Calculated properties

[RPBE//rev-vdW-DF2] BH3* → BH2* + H* step on an Ru(0001) slab with 3.1 Me-amd per nm² already adsorbed, 1.59 nm² cell, Me-amd: N,N'-dimethylacetamidinate (remark: the clean surface's cell may differ in width): energy of the transition state less that on the clean surface, both relative to the gas = 0.49 eV